First-principles data

At the DFT-PBEsol level, the (010) IrPd2 surface (space group Cmmm) (5.8 Å thick) shows a work function of 5.42 eV. According to DFT-PBEsol, the (10-10) PtSeTe surface (space group P-3m1) (6.8 Å thick) has a work function of 4.98 eV. According to DFT-PBEsol, the (0001) hcp Rh surface (8.7 Å thick) has a work function of 5.37 eV. In the lab, Rh (Fm-3m) shows a work function of 4.98 eV (thermionic emission). At the DFT-PBE level, a 2D form of MoSeS shows a work function of 5.35 eV. According to DFT-PBE, the (100) PtNiGe2 surface (space group Pmn2_1) (7.3 Å thick) has a work function of 4.62 eV. At the DFT-PBE level, the (100) Pt2Pd3 surface (space group C2/m) (12.1 Å thick) shows a work function of 5.11 eV. According to DFT-HSE06, the (100) NbAs2 surface (space group C2/m) (16.4 Å thick) has a work function of 4.72 eV. According to r2SCAN+SOC, the (110) surface of Zr2CN (space group P4/mmm) (9.2 Å film) has a work function of 2.85 eV. According to PW91, the (100) PtPdSi surface (space group I-4m2) (10.2 Å thick) has a work function of 5.00 eV. At the DFT-PBE level, a (0001) surface slab of AgMg3 (around 12 Å in thickness) shows a work function of 3.52 eV. At the WC level, the (100) PtCuAl4 surface (space group I422) (9.1 Å thick) shows a work function of 4.07 eV. At the DFT-PBE level, the (010) PtNiSi2 surface (space group Pmc2_1) (17.6 Å thick) shows a work function of 4.70 eV.